DFT results

Formula, Case, Theory, Remark, "Mean ICOHP per F-Y bond, added F with 3 Y neighbors [eV]", Mean fluorine–yttrium bond order (ICOBI) for added fluorine bound to 3 Y
HF adsorbed at 0.5 nm⁻² on hydroxylated bixbyite Y2O3(111) bearing 3.1 bridge-bonded OH per nm², 1.94 nm² cell, r²SCAN+rVV10, from a provisional projection, -2.09, 0.23